SiI adspecies on the Si termination of tetragonal WSi₂(112); rev-vdW-DF2; net Bader charge on the adsorbate: -0.08 e; work function change on adsorption (one adsorbate per 1.24 nm²): 0.04 eV; highest harmonic wavenumber of the adsorbate: 439 cm-1
hydroxylated monoclinic HfO2(-111), with 2.3 terminal OH and 2.3 bridging OH per nm², band of the bend of OH bonded to two Hf (the 4th highest in wavenumber of 4 such; one mode per cell) at the reacting site after the step O-H* + WF6 → O-WF5* + HF, 1.3 nm² cell; r²SCAN+rVV10 (remark: not checked against measurements; the product may have lower forms); infrared intensity (per cell, field normal to the surface): 38 km/mol
C54 TiSi2(001) / 3 atomic planes of N-terminated rock-salt TiN(111) / bcc Mo(110) junction, bottom/middle/top, coincidence cell of 7:18:20 surface cells, strained by ≤ 3.1%, close-packed rows at 15° (middle vs bottom) and 0° (top vs middle), c > b > a; r²SCAN (remark: an idealized interface); net Bader charge per area of the lower TiSi2: 11.2 e/nm²; net Bader charge per area of the TiN: -21.0 e/nm²; net Bader charge per area of the upper Mo: 9.8 e/nm²
amorphous Si₃N₄, surface groups: 4.3 NH₂/nm² + 4.3 NH/nm², reaction C2H7ClNSi* + H* → C2H8ClNSi at a full inhibitor layer of dichlorodimethylsilane (bound by SiMe2Cl2 + H* → SiC2H6Cl* + HCl; 2.6 per nm²), surface cell area 1.16 nm²; HSE06-D3(BJ)//r²SCAN+rVV10 (remark: r2SCAN+rVV10 missed its lab check on layers' densities and losses; its edge-sharing tetrahedra may be unusually reactive; one patch of a glass that a learned potential made; the slab has a lower form); reaction energy (to the separated products): 3.70 eV
cubic Y₂O₃, V_{Y}, charge 0, spin 1/2, on the Y site with 6 O at a mean 2.28 Å, about C2 symmetry, nucleus: O with 1 O at 1.32 Å and 2 Y at 2.57 to 2.61 Å, with the most spin, mean of 2 alike; HSE; principal ¹⁷O hyperfine value (smallest in size): 35.7 MHz; principal ¹⁷O hyperfine value (middle in size): 39.0 MHz; principal ¹⁷O hyperfine value (largest in size): -215 MHz; core-polarization part of the isotropic ¹⁷O hyperfine coupling: 69.3 MHz
180°-twisted heterobilayer of HfS₂ atop ZrS₂ with the stacking sequence AbC AcB, anion positions in capital letters, lowest plane first, strained to remove the lattice mismatch; DFT-LDA (remark: not checked against measurements); interlayer spacing between the facing atomic planes: 2.861 Å; electrostatic potential step (vacuum above minus below): 96.1 mV; interlayer shear mode of rigid layers: 15.3 cm-1; interlayer breathing mode of rigid layers: 37.9 cm-1
amorphous In-Ga-Zn-O (In:Ga:Zn = 10:1:1), O atom (bonded to 3 In at 2.10 to 2.20 Å), sample 4, generated by quenching, no defect introduced; HSE06 on r²SCAN geometries (remark: such values missed their lab check; a learned potential made the glass); quadrupole coupling C_Q of ¹⁷O: 5.50 MHz
initially bare anatase TiO2(101), after replacing 1.7 O per nm² by S, 1.16 nm² cell; HSE06//r²SCAN+rVV10; highest occupied level of the slab's upper half (relative to vacuum): -7.24 eV; lowest unoccupied level of the slab's upper half (relative to vacuum): -4.91 eV
nitrogen incorporated in place of oxygen in an amorphous InGaZnO₄ network quenched at 270 kelvin per picosecond, oxygen position formerly bound to two gallium atoms at 1.87 and 1.92 Å, indium at 2.18 Å and zinc at 2.22 Å; HSE (remark: a learned potential made the glass; not checked against measurements, and a related check on crystals missed; a single hole may be bound too weakly; one site in one model; may include the glass's own relaxation); transition level below conduction band (+1/0): 0.83 eV; transition level below conduction band (0/-1): 0.98 eV; transition level above valence band (+1/0): 1.47 eV; transition level above valence band (0/-1): 1.33 eV
amorphous In-Ga-Zn oxide (In:Ga:Zn = 1:2:1), O atom (bonded to 2 In and 2 Ga; 2.84 Å from the defect) at interstitial H (charge -1; as H on metal; nearest metals Zn at 1.6 Å, In at 2.2 Å, Ga at 2.2 Å, Ga at 3.3 Å and Zn at 3.6 Å); HSE06 on r²SCAN geometries (remark: such values missed their lab check; a learned potential made the glass; usually not the lowest form at this charge; includes a lasting rearrangement of the glass); quadrupole coupling C_Q of ¹⁷O: 4.34 MHz
bare Cu(111), ordered monolayer of the thiol C12H23F3S (R-SH → RS* + ½ H2, R = 12,12,12-trifluorododecyl), 3.04 molecules per nm², 1 per cell; rev-vdW-DF2 (remark: this kind of calculation missed its lab check; without the metal adatoms that real thiolates bind; such changes were mostly too negative); change in work function on coating: -0.27 eV
(111) face of silicon with one hydrogen atom chemisorbed on every outermost atom, reaction Si-H* + AlMe3 → Si-AlMe2* + CH4 (ligand exchange on a hydrogen-ended surface), cell area 1.15 nm²; transition-state theory on HSE06-D3(BJ)//r²SCAN+rVV10 (remark: not checked against measurements); log10 of the rate of crossing the barrier in s⁻¹ (from the gas at 1 Torr, per free site, 100 °C): -7.1; log10 of the rate of crossing the barrier in s⁻¹ (from the gas at 1 Torr, per free site, 200 °C): -5.5; log10 of the rate of crossing the barrier in s⁻¹ (from the gas at 1 Torr, per free site, 300 °C): -4.5; log10 of the rate of crossing the barrier in s⁻¹ (from the gas at 1 Torr, per free site, 400 °C): -3.8; log10 of the rate constant of crossing the barrier in s⁻¹ (from the adsorbed state, 100 °C): -2.3; log10 of the rate constant of crossing the barrier in s⁻¹ (from the adsorbed state, 200 °C): 0.7